r2SCAN+rVV10//rev-vdW-DF2 run on atomic H adsorbed on Al/Ni-terminated NiAl(110) precovered with 0.6 Ni(Cp) per nm², 1.64 nm² cell (remark: the same calculation in rev-vdW-DF2 missed its lab check on clean surfaces; the clean surface's cell may differ in width) finished: change in adsorption energy from the clean surface (positive if weaker) = -0.04 eV
PBEsol on rescaled r2SCAN geometries run on TiN (titanium mononitride) in Fm3̄m, free-standing (110) nanofilm (thickness 1.8 nm), 12 atomic layers, 300 K, current along [1-10] (remark: not checked against measurements; functionals differ widely on its moments) finished: ballistic conductance per width = 18.7 G₀/nm, ballistic conductance per cross-sectional area = 0.814 ×10¹⁵ S/m², ratio to the bulk's ballistic conductance per area = 0.642, ratio to the bulk's conductivity (at the same constant relaxation time) = 0.401
optB88-vdW//r2SCAN+rVV10 run on bare Mo(110), reaction MoO2Cl2 → MoO2Cl2* (between the inhibitors) at a full inhibitor layer of butylamine (bound by BuNH2 → C4H10N* + ½ H2; 5.9 per nm²), less one molecule per cell,, 1.54 nm² cell (remark: not checked against measurements; the inhibitors move aside, over an unknown barrier; the top may be a constrained point on the way into the layer) finished: transition-state energy (relative to the separated reactants) = 0.30 eV
harmonic transition-state theory on optB88-vdW//rev-vdW-DF2 run on the reaction SiH* → H* + Si* on Si-terminated TiSi(210) (axes b < c < a) (remark: the same calculation in rev-vdW-DF2 missed its lab check on barriers) finished: log10 of the forward rate constant in s⁻¹ (200 °C) = 9.9, log10 of the forward rate constant in s⁻¹ (300 °C) = 10.5, log10 of the forward rate constant in s⁻¹ (400 °C) = 10.9, log10 of the backward rate constant in s⁻¹ (300 °C, per site at unit coverages) = 10.2
transition-state theory on rev-vdW-DF2//r2SCAN+rVV10 run on clean (110) surface of tungsten, bis(ethylcyclopentadienyl)ruthenium adsorbed on a full inhibitor layer of butanethiol (bound by BuSH → C4H9* + S* + ½ H2; 2.7 per nm²), 1.48 nm² cell, gas at 10 Pa (remark: not checked against measurements; with estimated vibrations) finished: log10 of the equilibrium fractional coverage by the intact molecule, ignoring reactions (250 °C) = -7.3
ωB97M-V/SMD//B3LYP-D4 run on H2NCH2CH2NH2-assisted aqueous reaction Si(NH₂)₂F-NHSiH₃ + H2O (Si–N cleavage, silicon nitride cluster model), 3 further explicit waters, etchant at 1 mol/L, an alternative to the lowest path found, associative path (remark: this method missed its lab check; ωB97M-V's Si-N barriers are far below those from measured etch rates) finished: Gibbs energy barrier at 25 °C (largest rise from the reactants or any minimum reached first) = 59.2 kJ/mol
DFT-LDA run on O-deficient, Ga-doped monoclinic ZrO₂ (P21/c), 6.25% of cation sites holding Ga and 1.56% of O sites empty for charge neutrality, clamped to the polar phase's (001) plane at +2% biaxial strain, in its own lowest orientation, one quasi-random Zr30Ga2O63 cell (remark: not checked against measurements) finished: mean static permittivity (at fixed strain) = 19.2, static permittivity normal to the film (at fixed strain, with its long axis in the film's plane and its twofold axis in the film's plane) = 21.5, mean optical permittivity = 5.20, lowest principal static permittivity (at fixed strain) = 16.4, middle principal static permittivity (at fixed strain) = 19.7, highest principal static permittivity (at fixed strain) = 21.6
harmonic transition-state theory on rev-vdW-DF2 run on reaction Rh(acac)(cod)* → Rh(CH3C(O)CHC(CH2)O)(cod)* + H* on Rh(111) precovered with 10.2 Si per nm², 1.57 nm² cell, acac: acetylacetonate, cod: 1,5-cyclooctadiene (remark: this method missed its lab check on clean surfaces' barriers; a bond is so stretched that an adsorbate may be little more than its pieces; an adsorbed state may be short-lived; the barrier may be far too high, as the path may not begin at the reactant's lowest pose; only an estimate, as no saddle converged; may be too fast, as any rise to the separated fragments isn't counted) finished: log10 of the forward rate constant in s⁻¹ (200 °C) = -0.9, log10 of the forward rate constant in s⁻¹ (300 °C) = 1.4, log10 of the forward rate constant in s⁻¹ (400 °C) = 3.0
ωB97M-V//r2SCAN+rVV10 run on MgCl₂(101̄4), ligand transfer Cl* + HCOOH → HCOO* + HCl, which hands HCOO to a top Mg atom (originally bonded to 5 Cl), 1.56 nm² cell (remark: not checked against measurements) finished: adsorption energy before reaction (negative if bound) = -1.05 eV, reaction energy (from the separated reactants to the separated products) = 0.02 eV, reaction energy (from the separated reactants to the adsorbed products, before desorption) = -0.39 eV, desorption energy of the gaseous product = 0.40 eV, reaction energy (from the separated reactants to the separated products, in the surface's lowest form found) = -0.17 eV
DFT (PBEsol) run on Mn at the coincidence interface of Rh(111) with β-Si3N4(0001), one solute atom per 1.56 nm², matched at 25:3 surface cells, rotated by 30°, Si3N4 strained by 2% and 2% (remark: not checked against measurements; an idealized interface, with no sites tried inside the Si3N4) finished: segregation energy from a substitutional site in bulk Rh (negative if bound) (most stable site) = -0.17 eV
r2SCAN meta-GGA run on an extra H atom in amorphous Pd80Si20, in one cell, at the highest saddle of the easiest endless path, with nearby atoms Pd 1.70, Pd 1.71, Pd 1.81 Å away (remark: a learned potential made the glass) finished: imaginary vibrational frequency of H in the fixed host (lowest of three modes) = 560 cm⁻¹, vibrational frequency of H in the fixed host (middle of three modes) = 1209 cm⁻¹, vibrational frequency of H in the fixed host (highest of three modes) = 1490 cm⁻¹
PBEsol + non-self-consistent spin-orbit coupling on rescaled r2SCAN geometries run on Au (gold) in Fm3̄m, free-standing (111) nanofilm (thickness 1.43 nm), 6 atomic layers, 300 K, current along [10-1] (remark: not checked against measurements) finished: ballistic conductance per width (Fermi level shifted by -0.2 eV) = 16.5 G₀/nm, ballistic conductance per width (Fermi level shifted by -0.1 eV) = 16.8 G₀/nm, ballistic conductance per width (Fermi level shifted by +0.1 eV) = 17.2 G₀/nm, ballistic conductance per width (Fermi level shifted by +0.2 eV) = 17.7 G₀/nm